Simulation summary

Task: estimate the DFT-PBEsol result for Ag3TaS3Se (space group R3m).
Answer: isotropically averaged refractive index n(λ → ∞) 2.292 and birefringence n∥ − n⊥ relative to the optic axis -0.031

Q: What does DFT-PBEsol give for Ba2CuO2F (space group R-3m)?
A: The isotropically averaged refractive index n(λ → ∞) is 1.934 and the birefringence n∥ − n⊥ relative to the optic axis is -0.136.

Task: estimate the DFT-PBEsol result for CuCNSe (space group R3m).
Answer: isotropically averaged refractive index n(λ → ∞) 2.240 and birefringence n∥ − n⊥ relative to the optic axis 0.441

Q: What does DFT-PBEsol give for TiSi3C4 (space group P3m1)?
A: The isotropically averaged refractive index n(λ → ∞) is 3.197.

Q: What does DFT-PBEsol give for RbMgTeI (space group P3m1)?
A: The isotropically averaged refractive index n(λ → ∞) is 2.045 and the birefringence n∥ − n⊥ relative to the optic axis is -0.090.

Q: What does DFT-r2SCAN give for Ag2HSeI (space group P21/m) (on the lattice of K2HSeI)?
A: The isotropically averaged refractive index n(λ → ∞) is 1.948.

Q: What does DFT-PBEsol give for ordered Mg0.375Cd0.125Zn0.5S (space group P3m1)?
A: The isotropically averaged refractive index n(λ → ∞) is 2.312.

Q: What does DFT-PBEsol give for BaTe3 (barium telluride) (space group P-42_1m) (remark: doubtful)?
A: The isotropically averaged refractive index n(λ → ∞) is 4.247.

Q: What does DFT-PBEsol give for HfSi2GeO8 (space group Cmmm)?
A: The isotropically averaged refractive index n(λ → ∞) is 2.042.

Task: estimate the DFT-PBEsol result for MgGeN2 (space group R-3m).
Answer: isotropically averaged refractive index n(λ → ∞) 2.510 and birefringence n∥ − n⊥ relative to the optic axis -0.199

Q: What does DFT-r2SCAN give for AgAlSnSe4 (space group I-4)?
A: The isotropically averaged refractive index n(λ → ∞) is 2.631.

Q: What does DFT-PBEsol give for CaFI (space group P4/nmm)?
A: The isotropically averaged refractive index n(λ → ∞) is 1.960 and the birefringence n∥ − n⊥ relative to the optic axis is -0.161.

Q: What does DFT-PBEsol give for KBiSTe (space group R3m)?
A: The isotropically averaged refractive index n(λ → ∞) is 3.158.

Task: estimate the DFT-PBEsol result for H4SnNI3 (space group R3) (remark: doubtful: two programs disagree under PBEsol).
Answer: isotropically averaged refractive index n(λ → ∞) 2.526

Task: estimate the DFT-PBEsol result for Na2CdO2 (sodium cadmium oxide) (space group I4/mmm).
Answer: isotropically averaged refractive index n(λ → ∞) 1.978

Q: What does DFT-PBEsol give for LiK2AgO2 (lithium potassium silver oxide) (space group I4/mmm)?
A: The isotropically averaged refractive index n(λ → ∞) is 1.874.

Task: estimate the DFT-PBEsol result for PbSi4C5 (space group I-4).
Answer: isotropically averaged refractive index n(λ → ∞) 2.939 and birefringence n∥ − n⊥ relative to the optic axis 0.020

Task: estimate the DFT-PBEsol result for Ba2CaTe3 (barium calcium telluride) (space group P-3m1).
Answer: isotropically averaged refractive index n(λ → ∞) 2.562

Q: What does DFT-PBEsol give for MgP2O6 (space group P-31m)?
A: The isotropically averaged refractive index n(λ → ∞) is 1.790 and the birefringence n∥ − n⊥ relative to the optic axis is -0.148.
In experiments on MgP2O6 (amorphous), the refractive index is 1.4974 (at 546.1 nm).

Q: What does DFT-PBEsol give for CsRbSn2O3 (cesium rubidium tin oxide) (space group R-3m) (at p = 1.5 GPa) (remark: doubtful: two programs disagree under PBEsol)?
A: The isotropically averaged refractive index n(λ → ∞) is 2.310.

Task: estimate the DFT-PBEsol result for AgAuAl2O4 (silver gold aluminum oxide) (space group P-6m2).
Answer: isotropically averaged refractive index n(λ → ∞) 2.712

Task: estimate the DFT-PBEsol result for Ba3Zr2SnO9 (barium zirconium tin oxide) (space group P-3m1).
Answer: isotropically averaged refractive index n(λ → ∞) 2.184 and birefringence n∥ − n⊥ relative to the optic axis -0.003

Task: estimate the DFT-PBEsol result for RbLiMgTe2 (space group I-4m2).
Answer: isotropically averaged refractive index n(λ → ∞) 2.252 and birefringence n∥ − n⊥ relative to the optic axis -0.068

Task: estimate the DFT-PBEsol result for CsLaO2 (space group R3m).
Answer: isotropically averaged refractive index n(λ → ∞) 2.058 and birefringence n∥ − n⊥ relative to the optic axis -0.061